Computed values

We ran RPBE//r²SCAN+rVV10 on the reaction Zr* + 4 F* + 3 Zn(C2H5)2(g) → Zr vacancy + ZrF(C2H5)3(g) + 3 ZnF(C2H5)(g) at a top Zr atom (originally bonded to 6 F) on β-ZrF4(100) slab (1.54 nm² cell) (remark: r2SCAN+rVV10 missed its lab check on which materials etch) and found that its overall reaction energy per atom removed is 4.48 eV.

We ran rev-vdW-DF2//r²SCAN+rVV10 on the reaction Al* + 3 F* + 2 Hacac(g) → Al vacancy + AlF(acac)2(g) + 2 HF(g) at a top Al atom (originally bonded to 5 F) on amorphous AlF3 (1.39 nm² cell) (remark: r2SCAN+rVV10 missed its lab check on which materials etch; one site of one small amorphous model) and found that its overall reaction energy per atom removed is 2.82 eV.

We ran ωB97M-V//r²SCAN+rVV10 on the reaction Hf* + 4 Cl* + 3 CH3OH(g) → Hf vacancy + HfCl(OCH3)3(g) + 3 HCl(g) at a top Hf atom (originally bonded to 4 O and 3 Cl) on chlorinated monoclinic HfO2(-111) surface at a Cl coverage of 9.2 nm⁻² (1.31 nm² cell) (remark: r2SCAN+rVV10 missed its lab check on which materials etch; includes the strain of a crowded layer; may include a rearrangement of the surface) and found that its overall reaction energy per atom removed is 2.31 eV.

We ran rev-vdW-DF2//r²SCAN+rVV10 on the reaction Hf* + 4 F* + 2 Hhfac(g) → Hf vacancy + HfF2(hfac)2(g) + 2 HF(g) at a top Hf atom (originally bonded to 6 F) on glassy HfF4 (1.39 nm² cell) (remark: r2SCAN+rVV10 missed its lab check on which materials etch; one site of one small amorphous model) and found that its overall reaction energy per atom removed is 1.93 eV.

We ran ωB97M-V//r²SCAN+rVV10 on the reaction Al* + 3 F* + 2 pyridine(g) → Al vacancy + AlF3(py)2(g) (py = pyridine) at a top Al atom (originally bonded to 3 O and 3 F) on fluorinated (0001)-oriented alpha-phase Al2O3, fluorine areal density 15.3×10¹⁴ cm⁻² (1.37 nm² cell) (remark: not checked against measurements) and found that its overall reaction energy per atom removed is 1.89 eV.